Computed values

When Sc3Zr2Bi3 in P63/mcm is calculated with r²SCAN, the elastic constant (C11) is 139 GPa, the elastic constant (C12) is 73.4 GPa, the elastic constant (C13) is 39.2 GPa, the elastic constant (C33) is 167 GPa and the elastic constant (C44) is 35.9 GPa.

We ran r2SCAN+rVV10 shifted to the HSE06 gap on rhombohedral Dy2SiAt2 in R-3m and found that its refractive index at long wavelengths is 3.59, its electronic permittivity is 12.9, its refractive index at 589 nm is 2.39, its birefringence at long wavelengths is 0.946, its birefringence at 589 nm is 1.544 and its onset of direct absorption at 1 per μm is 0.83 eV.

When orthorhombic PuNaCs2Br5 in Cmc2_1 is calculated with r2SCAN+U, the band centre from the valence band top (filled shells, Br 4p) is -4.74 eV.

When trigonal Sn2GeI6 in P-31m is calculated with r2SCAN+rVV10 shifted to the HSE06 gap, the theoretical onset above band gap is 0.27 eV, the onset of direct absorption at 10 per μm is 3.03 eV, the direct absorption at 589 nm is 0.00 per μm and the efficiency of an ideal solar cell 0.5 μm thick by direct absorption is 10.2 %.

When monoclinic Ru3NiCr in P2_1/m is calculated with r²SCAN, the volume is 12.8 Å³/atom.

We ran r²SCAN on tetragonal Pd5CrSe in P4/mmm and found that its resistivity times mean free path along worst axis is 15.6 ×10⁻¹⁶ Ω m².

When trigonal Ta2InS6 in P-3m1 is calculated with r²SCAN, the colour CIELAB (L*) is 67, the colour CIELAB (a*) is -3, the colour CIELAB (b*) is -4 and the colour CIELAB (C*) is 5.

We ran r²SCAN on monoclinic Zn2LaCa6 in C2/m and found that its mean Bader basin volume (Ca) is 26.9 Å³, its mean Bader basin volume (La) is 41.1 Å³ and its mean Bader basin volume (Zn) is 53.9 Å³.

We ran r²SCAN on rhombohedral Rh2Ce3 in R-3 and found that its largest spin moment within a sphere is 0.90 μB.

We ran r²SCAN on tetragonal Ga3ZnCu12 in P4/mmm and found that its volume is 12.1 Å³/atom.

When monoclinic La2SrTeO7 in P2_1/c is calculated with r²SCAN, the electron mass (at 3° from the normal to the bc plane) is 0.92 m_e and the electron mass (across that direction) is 0.64 m_e.

We ran r²SCAN on tetragonal Pt15HfMg4 in P4/mmm and found that its reflectance (450 nm) is 63 %, its reflectance (550 nm) is 66 %, its reflectance (633 nm) is 56 % and its reflectance (650 nm) is 56 %.

We ran r2SCAN+rVV10 on monoclinic Np2URb3Se6 in C2/m and found that its effective density of valence states at 300 K is 5.9e+19 per cm³, its distance to the next valence band of its spin is 0.04 eV and its distance to the valence top of the other spin is 2.23 eV.

We ran r2SCAN+rVV10 shifted to the HSE06 gap on AcI3 in P63/m and found that its refractive index at long wavelengths is 2.17, its electronic permittivity is 4.73, its refractive index at 589 nm is 2.26, its birefringence at long wavelengths is 0.042, its birefringence at 589 nm is 0.047 and its Abbe number is 19.

We ran r2SCAN+rVV10 on monoclinic InGdCl6 in C2 and found that its electron mass within layers is 48 m_e, its electron density of states mass is 9.5 m_e, its effective density of conduction states at 300 K is 7.3e+20 per cm³, its distance to the next conduction band of its spin is 0.00 eV, its distance to the conduction bottom of the other spin is 0.04 eV and its hole mass is 2.7 m_e.

When orthorhombic VTaP in Pnma is calculated with r²SCAN, the bulk modulus is 241 GPa.

When monoclinic V2RuCsO8 in C2/m is calculated with r2SCAN shifted to the HSE06 gap, the refractive index at 589 nm (at 25° from c) is 2.24, the refractive index at 589 nm (at 20° from a) is 2.31 and the refractive index at 589 nm (along b) is 2.68.

When tetragonal MnAl (manganese aluminum) in I4_1/amd is calculated with r²SCAN, the width of hyperbolic range is 0.00 eV and the mean interband ε2 from 800 to 2500 nm is 29.

We ran r²SCAN on tetragonal Ga2RuSc3 in P4/mmm and found that its mean Bader charge (Sc) is 1.45 e, its mean Bader charge (Ru) is -1.76 e and its mean Bader charge (Ga) is -1.30 e.

When trigonal Ag6Br5Cl in P3m1 is calculated with r2SCAN+rVV10, the electrons per atom (filled shells, Ag 4d) is 9.9, the band centre from the valence band top (filled shells, Ag 4d) is -2.50 eV, the electrons per atom (filled shells, Br 4p) is 5.5, the band centre from the valence band top (filled shells, Br 4p) is -2.49 eV, the electrons per atom (filled shells, Cl 3p) is 5.6 and the band centre from the valence band top (filled shells, Cl 3p) is -2.97 eV.

We ran r²SCAN on Sc4PtAgAu2 in R-3m and found that its states at Fermi level with spin-orbit coupling is 0.66 per eV per atom.

We ran r2SCAN+U on La2CoPdO6 in R-3 and found that its shear modulus is 63.2 GPa, its Young's modulus is 168 GPa, its Poisson ratio is 0.33, its density is 7.25 g/cm³, its hydrostatic bulk modulus is 167 GPa and its universal anisotropy index is 0.21.

We ran r²SCAN on orthorhombic WCaSr2N4 in Pmn2_1 and found that its hole mass (along b) is 1.1 m_e, its hole mass (along c) is 2.2 m_e and its hole mass (along a) is 3.3 m_e.

We ran HSE06 on tetragonal BiInNi6 in P4/mmm and found that its theoretical band gap is 0.00 eV.